Calculated properties

Q: What does r²SCAN + SOC give for orthorhombic Mn$_{3}$Rh$_{5}$ (Amm2)?
A: The MAE density is 0.27 MJ/m³, the anisotropy energy E$_{ani}$ is 0.062 meV per magnetic atom and the anisotropy field B$_{a}$ is 1.9 T.

Q: What does r²SCAN + SOC give for orthorhombic Y$_{2}$CoRhGa (Imm2)?
A: The MAE density is 0.30 MJ/m³ and the anisotropy energy E$_{ani}$ is 0.18 meV per magnetic atom.

Q: What does r²SCAN + SOC give for Ti2FeIr2CuIn2 (P-4m2)?
A: The MAE density is 1.09 MJ/m³ and the anisotropy energy E$_{ani}$ is 0.84 meV per magnetic atom.

Q: What does r²SCAN + SOC give for trigonal RbCrMo$_{2}$O$_{8}$ (P-3m1)?
A: The MAE density is 0.080 MJ/m³ and the anisotropy energy E$_{ani}$ is 0.10 meV per magnetic atom.

Q: What does r²SCAN + SOC give for RuZn2 (I41/amd)?
A: The MAE density is -1.11 MJ/m³ and the anisotropy energy E$_{ani}$ is -0.28 meV per magnetic atom.

Task: estimate the r²SCAN + SOC result for orthorhombic FeNi$_{3}$ (Pmmn).
Answer: MAE density 0.68 MJ/m³, anisotropy energy E$_{ani}$ 0.046 meV per magnetic atom, anisotropy field B$_{a}$ 1.3 T, dimensionless magnetic hardness (κ) 0.68 and upper limit of the energy product 375 kJ/m³
As measured, FeNi3 (Pm-3m) has a magnetic anisotropy constant of -0.0025 MJ/m³ (K1, slowly cooled, atomically ordered).

Task: estimate the r²SCAN + SOC result for hexagonal Mo$_{2}$Fe$_{3}$Co (P6$_{3}$/mmc).
Answer: MAE density -0.72 MJ/m³ and anisotropy energy E$_{ani}$ -0.086 meV per magnetic atom

Q: What does r²SCAN + SOC give for hexagonal Hf$_{3}$Fe$_{2}$In$_{3}$ (P-62m)?
A: The MAE density is 1.22 MJ/m³ and the anisotropy energy E$_{ani}$ is 0.58 meV per magnetic atom.

Task: estimate the r²SCAN + SOC result for hexagonal LaNi$_{2}$Pd$_{3}$ (P6/mmm).
Answer: MAE density 0.19 MJ/m³ and anisotropy energy E$_{ani}$ 0.059 meV per magnetic atom

Q: What does r²SCAN + SOC give for orthorhombic Ti$_{5}$MoMn$_{6}$ (Immm)?
A: The MAE density is 0.021 MJ/m³, the anisotropy energy E$_{ani}$ is 0.0031 meV per magnetic atom, the anisotropy field B$_{a}$ is 0.23 T, the dimensionless magnetic hardness (κ) is 0.70 and the upper limit of the energy product is 11 kJ/m³.

Q: What does r²SCAN + SOC give for tetragonal Fe$_{3}$Rh$_{12}$Al (P4/mmm)?
A: The MAE density is -0.79 MJ/m³ and the anisotropy energy E$_{ani}$ is -0.35 meV per magnetic atom.

Task: estimate the r²SCAN + SOC result for AuCo₂MnN (No. 123).
Answer: MAE density 0.99 MJ/m³, anisotropy energy E$_{ani}$ 0.12 meV per magnetic atom, anisotropy field B$_{a}$ 1.8 T, dimensionless magnetic hardness (κ) 0.81 and upper limit of the energy product 376 kJ/m³

Task: estimate the r²SCAN + SOC result for orthorhombic CoRh (Pmma).
Answer: MAE density 0.47 MJ/m³, anisotropy energy E$_{ani}$ 0.074 meV per magnetic atom, anisotropy field B$_{a}$ 0.88 T, dimensionless magnetic hardness (κ) 0.57 and upper limit of the energy product 358 kJ/m³

Q: What does r²SCAN + SOC give for hexagonal Ti$_{5}$CoSn$_{3}$ (P6$_{3}$/mcm)?
A: The MAE density is 0.054 MJ/m³ and the anisotropy energy E$_{ani}$ is 0.054 meV per magnetic atom.

Task: estimate the r²SCAN + SOC result for Zr2Fe12P7 (P-6).
Answer: MAE density 0.052 MJ/m³ and anisotropy energy E$_{ani}$ 0.0089 meV per magnetic atom

Task: estimate the r²SCAN + SOC result for monoclinic Eu$_{3}$(BO$_{3}$)$_{2}$ (C2/c).
Answer: MAE density 0.71 MJ/m³ and anisotropy energy E$_{ani}$ 0.22 meV per magnetic atom

Q: What does r²SCAN + SOC give for monoclinic Eu$_{2}$Mg$_{3}$H$_{10}$ (C2/m)?
A: The MAE density is 0.31 MJ/m³ and the anisotropy energy E$_{ani}$ is 0.16 meV per magnetic atom.

Task: estimate the r²SCAN + SOC result for rhombohedral Cu$_{3}$Ni$_{3}$Se$_{8}$ (R-3m).
Answer: MAE density 0.15 MJ/m³ and anisotropy energy E$_{ani}$ 0.080 meV per magnetic atom

Q: What does r²SCAN + SOC give for MnMoB₂ (No. 38)?
A: The MAE density is 0.80 MJ/m³ and the anisotropy energy E$_{ani}$ is 0.19 meV per magnetic atom.

Task: estimate the r²SCAN + SOC result for triclinic Fe$_{3}$Zn$_{2}$ (P-1).
Answer: MAE density 0.47 MJ/m³, anisotropy energy E$_{ani}$ 0.061 meV per magnetic atom, anisotropy field B$_{a}$ 0.82 T, dimensionless magnetic hardness (κ) 0.53 and upper limit of the energy product 419 kJ/m³

Task: estimate the r²SCAN + SOC result for orthorhombic MgZrCo (Cmcm).
Answer: MAE density 0.050 MJ/m³ and anisotropy energy E$_{ani}$ 0.017 meV per magnetic atom

Q: What does r²SCAN + SOC give for tetragonal MnNi$_{7}$As$_{2}$Te$_{2}$ (I4/mmm)?
A: The MAE density is -0.18 MJ/m³ and the anisotropy energy E$_{ani}$ is -0.21 meV per magnetic atom.

Task: estimate the r²SCAN + SOC result for monoclinic Ta$_{2}$Fe$_{3}$Pt$_{4}$ (C2/m).
Answer: MAE density 1.38 MJ/m³, anisotropy energy E$_{ani}$ 0.38 meV per magnetic atom, anisotropy field B$_{a}$ 4.7 T, dimensionless magnetic hardness (κ) 1.78 and upper limit of the energy product 108 kJ/m³

Task: estimate the r²SCAN + SOC result for rhombohedral Mg$_{2}$HfNi$_{9}$ (R-3m).
Answer: MAE density -0.41 MJ/m³ and anisotropy energy E$_{ani}$ -0.042 meV per magnetic atom

Q: What does r²SCAN + SOC give for monoclinic La$_{3}$Y$_{2}$Co$_{2}$ (C2/m)?
A: The MAE density is 0.11 MJ/m³ and the anisotropy energy E$_{ani}$ is 0.067 meV per magnetic atom.

Q: What does r²SCAN + SOC give for tetragonal MnFePd$_{6}$ (P4/mmm)?
A: The MAE density is -0.097 MJ/m³ and the anisotropy energy E$_{ani}$ is -0.035 meV per magnetic atom.

Task: estimate the r²SCAN + SOC result for tetragonal Ca$_{2}$ScMn$_{6}$Si$_{6}$ (I4/mmm).
Answer: MAE density 0.36 MJ/m³

Task: estimate the r²SCAN + SOC result for Ta2WCo9 (P4/mmm).
Answer: MAE density -0.037 MJ/m³ and anisotropy energy E$_{ani}$ -0.0036 meV per magnetic atom

Q: What does r²SCAN + SOC give for trigonal Ta$_{2}$NbFe$_{8}$Al (P3m1)?
A: The MAE density is -1.77 MJ/m³ and the anisotropy energy E$_{ani}$ is -0.22 meV per magnetic atom.

Q: What does r²SCAN + SOC give for tetragonal Ti$_{2}$Co$_{3}$In (P4/mmm)?
A: The MAE density is -0.45 MJ/m³ and the anisotropy energy E$_{ani}$ is -0.078 meV per magnetic atom.

Task: estimate the r²SCAN + SOC result for BaMnV2O8 (P-3).
Answer: MAE density -0.021 MJ/m³ and anisotropy energy E$_{ani}$ -0.022 meV per magnetic atom

Task: estimate the r²SCAN + SOC result for HfTaFe (I4mm).
Answer: MAE density -2.48 MJ/m³ and anisotropy energy E$_{ani}$ -0.77 meV per magnetic atom